First-principles data

Crystal & Symmetry & Case & Method & Number of unpaired spins in charge state +1 & Number of unpaired spins in charge state 0 \\
\hline
K2UO4 & I4/mmm & Cl_O center, 4e site (0, 0, 0.15) & r2SCAN with HSE06 band edges & 0.00 & 1 \\